Simulation summary

Calculations on the (10-10) surface of ScMn6Sn6 (P6/mmm) (ending in 2 Sn over 4 Mn) with r²SCAN yield an electron work function of 4.40 eV.
With r²SCAN, we obtain for the (101) surface of TmPt2Si2 (I4/mmm) (ending in Tm over Pt) an electron work function of 2.74 eV.